Computed values

Formula & Space group & Method & Remark & Net magnetic moment [μB/atom] \\
\hline
LiAlMo2O8 & P-1 & DFT-HSE06 & - & 0.00 \\
NiAs-type AlP & P6_3/mmc, #194 & DFT-r2SCAN & - & 0.00 \\
TiTeS & P3m1 & r2SCAN+D4 & - & 0.00 \\
BaZn2Ge2 & I4/mmm, #139 & DFT-r2SCAN & - & 0.00 \\
Sr2Al6O11 & Pnnm & DFT-r2SCAN & - & 0.00 \\
Li4SrP2 & R-3m, #166 & HSE06+D3 & - & 0.00 \\
GaAlTe3 & Cc & r2SCAN+rVV10 & - & 0.00 \\
Ag3HfTe4 & P-43m, #215 & DFT-r2SCAN & - & 0.00 \\
monoclinic trirutile CrTa2O6 & - & r2SCAN+U & - & 0.00 \\
In3AlBi4 & P-43m, #215 & r2SCAN+rVV10 & - & 0.00 \\
KSrLaWO6 & P42/nnm & DFT-r2SCAN & - & 0.00 \\
AgAlSiSe4 & I-4, #82 & r2SCAN+rVV10 & - & 0.00 \\
Bi2WO6 & Pca2_1, #29 & DFT-r2SCAN & - & 0.00 \\
Bi2MgO5 & Pbca & DFT-r2SCAN & - & 0.00 \\
Mg3ZnS4 & P-43m, #215 & DFT-r2SCAN & - & 0.00 \\
TmY15O24 & C2, #5 & DFT-r2SCAN & 4f moments left out & 0.00 \\